First-principles data

We ran r²SCAN on GdTeO3F in P21/m and found that its electron effective mass along b is 1.1 m_e, its conduction-band effective mass at 25° from [101] is 1.2 m_e and its effective mass of electrons in the [10−1] direction is 4.1 m_e.